{"formula": "Cd2SiGeP3Sb", "sg": "P1", "xc": "PBEsol", "harmonic mean of the directional hole effective masses [m₀]": 0.154}
{"formula": "Li9BiSb2", "sg": "Immm", "case": "(001) in-plane biaxial strain of -0.75%", "xc": "mTASK", "harmonic mean of the directional hole effective masses [m₀]": 0.311}
{"formula": "C2H5O3Re", "sg": "P21/c", "case": "pressure: 4.5 GPa", "xc": "SCAN", "remark": "doubtful", "harmonic mean of the directional hole effective masses [m₀]": 3.631}
{"formula": "SrTiF6", "sg": "Fm-3m", "xc": "r2SCAN", "remark": "doubtful", "harmonic mean of the directional hole effective masses [m₀]": 6.456}
{"formula": "Sb2SeS2", "case": "sheet, biaxial in-plane strain ε = +1.5%", "xc": "PBEsol", "harmonic mean of the directional hole effective masses [m₀]": 0.724, "elastic strain energy [meV atom⁻¹]": 1.726, "average in-plane stress (tensile positive) [N/m]": 0.466}
{"formula": "CaZrO3", "sg": "R-3c", "xc": "LAK", "harmonic mean of the directional hole effective masses [m₀]": 0.796}
{"formula": "Ca2CN2H2", "sg": "P-3m1", "xc": "PBEsol", "harmonic mean of the directional hole effective masses [m₀]": 1.488, "shear modulus (VRH average) [GPa]": 19.81, "aggregate Young's modulus Y (VRH) [GPa]": 53.54, "elastic stiffness constant C11 [GPa]": 94.65, "elastic stiffness constant C12 [GPa]": 31.85}
{"formula": "ScGeBiTe4", "case": "sheet", "xc": "mTASK", "harmonic mean of the directional hole effective masses [m₀]": 0.431}
{"formula": "Sr2Zr3O8", "sg": "C2/m", "case": "pressure: 4 GPa", "xc": "r2SCAN", "harmonic mean of the directional hole effective masses [m₀]": 2.144}
{"formula": "Y2C3N6", "sg": "C2/m", "xc": "vdW-DF", "remark": "doubtful", "harmonic mean of the directional hole effective masses [m₀]": 1.562}
{"formula": "hexagonal ZnTe", "sg": "P63mc", "case": "(11-20) in-plane biaxial strain of -3%", "xc": "r2SCAN", "harmonic mean of the directional hole effective masses [m₀]": 0.314, "elastic strain energy [meV atom⁻¹]": 15.80, "mean in-plane normal stress in the tension-positive convention [GPa]": -2.901, "lab value": "unstrained ZnTe (zincblende, F-43m): hole mass = 0.68 m_e (300 K)"}
{"formula": "Al2Ga4SbPAs4", "sg": "Cm", "xc": "r2SCAN", "harmonic mean of the directional hole effective masses [m₀]": 0.183}